Calculated properties

| Formula | Space group | Case | Theory | Remark | Substitution energy [eV] |
|---|---|---|---|---|---|
| stannite Cu2HgSnSe4 | I-42m | Mg substituting for Cu, 1 in 8 | hybrid DFT (HSE06) | doubtful: it includes the strain energy of another functional's geometry | -1.16 |
| potassium octahydrotriborate (KB₃H₈) | Cmcm | Ga_B (4-fold site), site fraction 1/12 | DFT (r2SCAN) | doubtful | 1.09 |